Simulation summary

When Ir4ZnSn7 (Immm) (small pair separation) is calculated with r2SCAN, the shortest Zn–Zn distance is 3.030 Å.